First-principles data

HfCl$_4$/OH:4H-SiC(0001), with each top-layer Si bonded to a single OH, molecular adsorbate, areal density 1.02 nm⁻² by r2SCAN+rVV10 (remark: an idealized termination) => net QTAIM charge of the adsorbate 0.02 e, vacuum-level change caused by the adsorbate 0.07 eV